Calculated properties

Compound, Symmetry, System, Theory, Remark, Result
A15 SiV3, -, "substitutional zinc on the silicon site, 25% Zn", DFT (PBE), doubtful, electronic DOS in a window of about ±0.4 eV centered on the Fermi energy 1.257 states/eV per atom
Ti3Co3Ge2Si, P3, "neutral Co-on-Ge antisite (next to 3 Co and 6 Ti), 27-atom cell", vdW-DF-cx, "doubtful: the average over energy may be far from the value at the Fermi level itself, and can even change the other way", electronic DOS in a window of about ±0.4 eV centered on the Fermi energy 0.793 states/eV per atom
WAs2 (tungsten arsenide), "C2/m, #12", -, AM05, -, electronic DOS in a window of about ±0.4 eV centered on the Fermi energy 0.421 states/eV per atom
CGeSi2, "P-4m2, #115", -, rSCAN, -, electronic DOS in a window of about ±0.4 eV centered on the Fermi energy 0.165 states/eV per atom
TaWMo2Se8 (tantalum tungsten molybdenum selenide), "P3m1, #156", "substitutional bromine on the selenium site (site 5 of 8), 1 in 24", PBE+D3(BJ), -, electronic DOS in a window of about ±0.4 eV centered on the Fermi energy 0.157 states/eV per atom
intermetallic Ru3IrNi2Al6, "P4mm, #99", "substitutional copper on the nickel site (site 2 of 2), 1 in 4", rSCAN, "doubtful: the average over energy may be far from the value at the Fermi level itself, and can even change the other way", electronic DOS in a window of about ±0.4 eV centered on the Fermi energy 0.335 states/eV per atom
ScNbRu2Si2 (scandium niobium ruthenium silicide), "Pmn21, #31", -, r2SCAN+rVV10, -, electronic DOS in a window of about ±0.4 eV centered on the Fermi energy 0.490 states/eV per atom
hcp Ru, "P63/mmc, #194", "cobalt substitutional, 4.17% Co", DFT-LDA, "doubtful: the k-mesh, or the interpolation on it, may be too coarse", electronic DOS in a window of about ±0.4 eV centered on the Fermi energy 0.870 states/eV per atom
intermetallic AuAg9In2, "P4/mmm, #123", "substitutional aluminum on the indium site, 1 in 4", AM05, doubtful, electronic DOS in a window of about ±0.4 eV centered on the Fermi energy 0.292 states/eV per atom
intermetallic Pt2AuAg, "P2/m, #10", "substitutional gallium on the gold site, 12.5% Ga", optB88-vdW, -, electronic DOS in a window of about ±0.4 eV centered on the Fermi energy 0.506 states/eV per atom
bct Sn, I4/mmm, -, r2SCAN meta-GGA, -, electronic DOS in a window of about ±0.4 eV centered on the Fermi energy 0.518 states/eV per atom
HfTiS2Se2, Pm, "neutral S vacancy (next to 2 Hf and 1 Ti), 24-atom cell", DFT-LDA, doubtful, electronic DOS in a window of about ±0.4 eV centered on the Fermi energy 0.373 states/eV per atom
BaSrTiNbO6, Pmmm, -, DFT (PBEsol), -, electronic DOS in a window of about ±0.4 eV centered on the Fermi energy 0.205 states/eV per atom; ΔH_mix relative to Sr2TiNbO6 (P4/mmm) and Ba2TiNbO6 (P4/mmm) 2.466 meV atom⁻¹
HfSeTe, "P-6m2, #187", "substitutional tantalum on the hafnium site (next to 6 Te), 25% Ta", r2SCAN meta-GGA, -, electronic DOS in a window of about ±0.4 eV centered on the Fermi energy 0.426 states/eV per atom
fcc Cu, -, "palladium substitutional, 1 in 27", DFT-LDA, -, electronic DOS in a window of about ±0.4 eV centered on the Fermi energy 0.257 states/eV per atom
Cd3SSe2, "P-3m1, #164", -, DFT (PBEsol), doubtful, electronic DOS in a window of about ±0.4 eV centered on the Fermi energy 0.151 states/eV per atom
CoNi3Si8 (cobalt nickel silicide), "Pmmm, #47", "substitutional tin on the silicon site (next to 1 Co and 3 Ni), 1 in 16", DFT-LDA, -, electronic DOS in a window of about ±0.4 eV centered on the Fermi energy 0.234 states/eV per atom
Na5C3N6, Im-3m, "O substituting for C, 1 in 6", WC, doubtful, electronic DOS in a window of about ±0.4 eV centered on the Fermi energy 0.321 states/eV per atom
YRu3AlSi (yttrium ruthenium aluminum silicide), "P-6m2, #187", "substitutional titanium on the yttrium site, 1 in 6", DFT (PBEsol), -, electronic DOS in a window of about ±0.4 eV centered on the Fermi energy 0.906 states/eV per atom
CuSnO2 (copper tin oxide), "P4mm, #99", -, r2SCAN meta-GGA, doubtful, electronic DOS in a window of about ±0.4 eV centered on the Fermi energy 0.331 states/eV per atom
ordered VSe0.5Te1.5, "P3m1, #156", "neutral tellurium monovacancy (site 3 of 3), 24-atom cell", PBE+D3(BJ), -, electronic DOS in a window of about ±0.4 eV centered on the Fermi energy 0.638 states/eV per atom; DOS spin polarization near E_F -7.64 %; total magnetic moment per cell 3.537 μ_B; largest atomic spin magnetic moment 0.873 μ_B
AuCu3-type Sn3Y, "Pm-3m, #221", "neutral yttrium antisite on the tin site, 32-atom cell", r2SCAN meta-GGA, -, electronic DOS in a window of about ±0.4 eV centered on the Fermi energy 0.509 states/eV per atom
Ti2Ta2Si3Ge, Pm, "Ga substituting for Ge, 1 in 4", DFT (PBE), -, electronic DOS in a window of about ±0.4 eV centered on the Fermi energy 0.610 states/eV per atom
C4GeSi3Sn2, "Cm, #8", "neutral krypton in an interstitial position, 30-atom cell", DFT (PBEsol), -, electronic DOS in a window of about ±0.4 eV centered on the Fermi energy 0.132 states/eV per atom